{"compound": "amorphous InGaZnO4 (cooled at 270 K/ps)", "system": "In atom (with a share of the trapped electrons; neighbours O at 2.17, 2.25 and 2.48 Å; nearest metal Zn at 2.65 Å; 3.49 Å from the defect) at interstitial H (charge -1; as a hydroxyl; nearest metals Ga at 2.5 Å, Zn at 2.6 Å, Zn at 2.7 Å, In at 2.7 Å and Zn at 2.8 Å)", "method": "HSE06 on r²SCAN geometries", "remark": "such values missed their lab check, which had only other elements; a learned potential made the glass; it may ionize in a larger cell; metals trap two of the electrons, and in HSE06 such forms are almost never as stable as charge +1; includes a lasting rearrangement of the glass; the sign means little, as η is near 1", "¹¹⁵In C_Q [MHz]": 371, "asymmetry η_Q of the quadrupole coupling tensor": 0.94}
{"compound": "amorphous mixed oxide of indium, gallium and zinc in the atomic proportions 2:1:1", "system": "In atom (bonded to 5 O at 2.06 to 2.35 Å), defect-free quenched configuration #4", "method": "r²SCAN with semicore states", "remark": "such values missed their lab check, which had only other elements; a learned potential made the glass", "¹¹⁵In C_Q [MHz]": -316}
{"compound": "amorphous mixed oxide of indium, gallium and zinc in the atomic proportions 1:2:1", "system": "In atom (bonded to 6 O; 3.38 Å from the defect) at an O vacancy holding two H (charge +2; as one H on metal and a hydroxyl; the missing O was bonded to 2 In, 1 Ga and 1 Zn; nearest metals Zn at 2.0 Å, Ga at 2.1 Å, In at 2.5 Å, In at 2.9 Å and Ga at 3.2 Å)", "method": "r2SCAN", "remark": "such values missed their lab check, which had only other elements; a learned potential made the glass; the sign means little, as η is near 1", "¹¹⁵In C_Q [MHz]": -155, "asymmetry η_Q of the quadrupole coupling tensor": 0.93}
{"compound": "amorphous mixed oxide of indium, gallium and zinc in the atomic proportions 3:1:2", "system": "In atom (bonded to 6 O; 3.39 Å from the defect) at interstitial H (charge -1; as H on metal; nearest metals In at 1.8 Å, In at 2.0 Å, In at 2.8 Å, In at 3.0 Å and In at 3.4 Å)", "method": "r2SCAN", "remark": "such values missed their lab check, which had only other elements; a learned potential made the glass; usually not the lowest form at this charge; includes a lasting rearrangement of the glass", "¹¹⁵In C_Q [MHz]": 208, "asymmetry η_Q of the quadrupole coupling tensor": 0.51}
{"compound": "amorphous In-Ga-Zn oxide (In:Ga:Zn = 10:1:1)", "system": "In atom (bonded to 6 O; 3.39 Å from the defect) at interstitial H (charge +1; as a hydroxyl; nearest metals In at 2.5 Å, In at 2.6 Å, Zn at 2.8 Å, In at 3.1 Å and Ga at 3.3 Å)", "method": "HSE06 on r²SCAN geometries", "remark": "such values missed their lab check, which had only other elements; a learned potential made the glass", "¹¹⁵In C_Q [MHz]": 192}
{"compound": "amorphous mixed oxide of indium, gallium and zinc in the atomic proportions 4:2:3", "system": "In atom (bonded to 6 O at 2.10 to 2.39 Å), defect-free quenched configuration #4", "method": "LAK on r²SCAN geometries", "remark": "such values missed their lab check, which had only other elements; a learned potential made the glass", "¹¹⁵In C_Q [MHz]": -148}
{"compound": "a-In2O3", "system": "In atom (bonded to 5 O; 3.24 Å from the defect) at interstitial H (charge -1; as a hydroxyl; nearest metals In at 2.7 Å, In at 2.7 Å, In at 2.8 Å, In at 3.0 Å and In at 3.1 Å)", "method": "LAK on r²SCAN geometries", "remark": "such values missed their lab check, which had only other elements; a learned potential made the glass; it may ionize in a larger cell; metals trap two of the electrons, and in HSE06 such forms are almost never as stable as charge +1", "¹¹⁵In C_Q [MHz]": 235}
{"compound": "amorphous mixed oxide of indium, gallium and zinc in the atomic proportions 5:1:3", "system": "In atom (bonded to 6 O; to 5 O without the defect; 2.77 Å from the defect) at interstitial H (charge -1; as a hydroxyl; nearest metals Zn at 2.4 Å, Ga at 2.5 Å, In at 2.6 Å, In at 2.7 Å and In at 2.8 Å)", "method": "r2SCAN", "remark": "such values missed their lab check, which had only other elements; a learned potential made the glass; metals trap two of the electrons, and in HSE06 such forms are almost never as stable as charge +1", "¹¹⁵In C_Q [MHz]": 118, "asymmetry η_Q of the quadrupole coupling tensor": 0.89}
{"compound": "amorphous mixed oxide of indium, gallium and zinc in the atomic proportions 4:1:1", "system": "In atom (bonded to 6 O; 3.93 Å from the defect) at an O vacancy (charge +2; the missing O was bonded to 4 In; nearest metals In at 2.3 Å, In at 2.3 Å, In at 2.5 Å, In at 2.6 Å and Ga at 3.7 Å)", "method": "HSE06 on r²SCAN geometries", "remark": "such values missed their lab check, which had only other elements; a learned potential made the glass", "¹¹⁵In C_Q [MHz]": 304}
{"compound": "amorphous mixed oxide of indium, gallium and zinc in the atomic proportions 3:1:1", "system": "In atom (bonded to 5 O; 3.86 Å from the defect) at an O vacancy (charge 0; the missing O was bonded to 2 In and 2 Zn; nearest metals In at 1.8 Å, Zn at 2.0 Å, Zn at 2.1 Å, In at 2.4 Å and Zn at 3.2 Å)", "method": "HSE06 on r²SCAN geometries", "remark": "such values missed their lab check, which had only other elements; a learned potential made the glass; the sign means little, as η is near 1", "¹¹⁵In C_Q [MHz]": -222}
{"compound": "amorphous In-Ga mixed oxide with a molar In-to-Ga ratio of 2:1", "system": "In atom (bonded to 5 O; to 6 O without the defect; 3.65 Å from the defect) at an O vacancy holding one H (charge +1; as H on metal; the missing O was bonded to 2 In and 1 Ga; nearest metals In at 2.0 Å, In at 2.1 Å, Ga at 2.8 Å, In at 3.1 Å and Ga at 3.2 Å)", "method": "r2SCAN", "remark": "such values missed their lab check, which had only other elements; a learned potential made the glass; includes a lasting rearrangement of the glass", "¹¹⁵In C_Q [MHz]": 256, "asymmetry η_Q of the quadrupole coupling tensor": 0.27}
{"compound": "amorphous In-Ga-Zn oxide (In:Ga:Zn = 3:2:1)", "system": "In atom (bonded to 5 O; 3.62 Å from the defect) at an O vacancy (charge +2; the missing O was bonded to 2 In and 1 Ga; nearest metals In at 2.2 Å, Ga at 2.3 Å, In at 2.6 Å, In at 3.0 Å and Ga at 3.4 Å)", "method": "LAK on r²SCAN geometries", "remark": "such values missed their lab check, which had only other elements; a learned potential made the glass", "¹¹⁵In C_Q [MHz]": -269}
{"compound": "amorphous In-Zn mixed oxide with a molar In-to-Zn ratio of 1:1", "system": "In atom (bonded to 4 O at 2.04 to 2.21 Å), defect-free quenched configuration #1", "method": "r²SCAN with semicore states", "remark": "such values missed their lab check, which had only other elements; a learned potential made the glass", "¹¹⁵In C_Q [MHz]": -333}
{"compound": "amorphous In-Ga mixed oxide with a molar In-to-Ga ratio of 3:1", "system": "In atom (bonded to 6 O; 3.68 Å from the defect) at an O vacancy holding one H (charge +1; as H on metal; the missing O was bonded to 3 In; nearest metals In at 2.0 Å, In at 2.1 Å, In at 2.2 Å, In at 3.7 Å and In at 3.7 Å)", "method": "HSE06 on r²SCAN geometries", "remark": "such values missed their lab check, which had only other elements; a learned potential made the glass", "¹¹⁵In C_Q [MHz]": -259}